First-principles data

1. khatyrkite (CuAl2), palladium-for-copper substitution, 1 in every 8 substituted: PBEsol density of states within about 0.4 eV of the Fermi level 0.359 states/eV per atom
2. reidite (ZrSiO4) (I41/a), (001) slab, 5.3 Å slab: PBE calculated smallest direct gap 4.087 eV